We ran LAK with a full core hole on r2SCAN geometries on an O atom (of a hydroxyl; neighbours Ga at 1.88 Å (which has 4 O), Zn at 1.93 Å (4 O); H at 1.005 Å; 1.0 Å from the defect) at interstitial H (charge +1; as a hydroxyl; nearest metals Ga at 2.5 Å, Zn at 2.5 Å, Zn at 2.9 Å, In at 3.1 Å and In at 3.4 Å) in low-density amorphous InGaZnO4 (5.24 g/cm³) (1 eV broadening, energy scale calibrated to ZnO's measured peak) (remark: not checked against measurements; a learned potential made the glass) and found that its O K-edge absorption cross section at the 1st of 2 peaks is 1.19 Mb and its absolute height of the 2nd of 2 peaks in the oxygen K-edge absorption spectrum is 1.20 Mb.